Calculated properties

Compound, Space group, Theory, Result
CuZrGeAs, #129, DFT (r2SCAN), bandwidth of hyperbolic dispersion 0.00 eV; C* (CIE L*C*h) 4; L* 76; a* value -3; CIELAB b* 2; lowest of the three principal plasma energies 1.77 eV
Ti6Sn2O, I4/mmm, DFT (r2SCAN), bandwidth of hyperbolic dispersion 0.00 eV; C* (CIE L*C*h) 6; L* 76.6; a* value 1; CIELAB b* 6; lowest of the three principal plasma energies 1.73 eV
Pd9Te4, #14, DFT (r2SCAN), bandwidth of hyperbolic dispersion 0.00 eV; C* (CIE L*C*h) 7; L* 78; a* value 2; CIELAB b* 7; lowest of the three principal plasma energies 1.40 eV
zirconium silicon sulfide, #129, DFT (r2SCAN), bandwidth of hyperbolic dispersion 0.34 eV; C* (CIE L*C*h) 3; L* 73; a* value -1; CIELAB b* 2; lowest of the three principal plasma energies 1.07 eV
Ni3U2Si6, #65, DFT (r2SCAN), bandwidth of hyperbolic dispersion 0.00 eV; C* (CIE L*C*h) 2; L* 76; a* value 0.00; CIELAB b* 2; lowest of the three principal plasma energies 1.35 eV
HgAu3Cs6, #11, DFT (r2SCAN), bandwidth of hyperbolic dispersion 0.00 eV; C* (CIE L*C*h) 12.4; L* 41; a* value 11; CIELAB b* 5; lowest of the three principal plasma energies 0.70 eV
Pd2SbTe, #187, DFT (r2SCAN), bandwidth of hyperbolic dispersion 0.00 eV; C* (CIE L*C*h) 4.3; L* 85; a* value 2; CIELAB b* 4; lowest of the three principal plasma energies 5.33 eV
PbNi2InO6, R3, DFT (r2SCAN), bandwidth of hyperbolic dispersion 0.00 eV; C* (CIE L*C*h) 1; L* 57.1; a* value 0.00; CIELAB b* 0.0; lowest of the three principal plasma energies 2.06 eV
In3AgMg6, #11, r²SCAN+rVV10, bandwidth of hyperbolic dispersion 0.00 eV; C* (CIE L*C*h) 1; L* 94; a* value 0.00; CIELAB b* 0.0; lowest of the three principal plasma energies 5.62 eV
Sm2RhCu, P21/m, DFT (r2SCAN), bandwidth of hyperbolic dispersion 0.00 eV; C* (CIE L*C*h) 2; L* 78; a* value 0.00; CIELAB b* 2; lowest of the three principal plasma energies 3.33 eV
Cu2La3Ge4, #189, DFT (r2SCAN), bandwidth of hyperbolic dispersion 0.00 eV; C* (CIE L*C*h) 6; L* 74; a* value -1; CIELAB b* 6; lowest of the three principal plasma energies 2.35 eV
Sc2TaCo3, Cmmm, DFT (r2SCAN), bandwidth of hyperbolic dispersion 0.00 eV; C* (CIE L*C*h) 4; L* 75; a* value -1; CIELAB b* -4; lowest of the three principal plasma energies 2.80 eV
Sb8Te3, R-3m, r²SCAN+rVV10, bandwidth of hyperbolic dispersion 0.00 eV; C* (CIE L*C*h) 3; L* 89; a* value 0.00; CIELAB b* -3; planar-surface α_s 31 %
InCo2Y2, #65, DFT (r2SCAN), bandwidth of hyperbolic dispersion 0.00 eV; C* (CIE L*C*h) 2; L* 76; a* value 2; CIELAB b* 0.0; lowest of the three principal plasma energies 2.27 eV
YSn2, Cmcm, DFT (r2SCAN), bandwidth of hyperbolic dispersion 0.00 eV; C* (CIE L*C*h) 3; L* 79; a* value 1; CIELAB b* 3; lowest of the three principal plasma energies 4.23 eV
IrTe2, P-3m1, DFT (r2SCAN), bandwidth of hyperbolic dispersion 0.00 eV; C* (CIE L*C*h) 5; L* 73; a* value -1; CIELAB b* -5; lowest of the three principal plasma energies 4.03 eV